{"compound": "Li4ZnFeO4", "space_group": "P-3m1", "system": "superlattice period 1 + 1", "method": "DFT-PBEsol", "remark": "doubtful", "average DOS within approximately ±0.4 eV of the Fermi level [states/eV per atom]": 0.177, "spin polarisation in the vicinity of the Fermi level [%]": -100, "largest on-site spin moment [Bohr magnetons]": 3.533}
{"compound": "Li2TaNbN2Cl2", "space_group": "P-6m2", "system": "superlattice period 3 + 3", "method": "PW91", "average DOS within approximately ±0.4 eV of the Fermi level [states/eV per atom]": 0.408}
{"compound": "TaCo3", "space_group": "I4/mmm", "method": "DFT-PBE", "average DOS within approximately ±0.4 eV of the Fermi level [states/eV per atom]": 1.122, "spin polarisation in the vicinity of the Fermi level [%]": -31.86, "largest on-site spin moment [Bohr magnetons]": 0.942}
{"compound": "EuIn2Ge2", "space_group": "P4mm", "method": "DFT-PBE", "average DOS within approximately ±0.4 eV of the Fermi level [states/eV per atom]": 0.518, "spin polarisation in the vicinity of the Fermi level [%]": 63.76, "largest on-site spin moment [Bohr magnetons]": 6.725}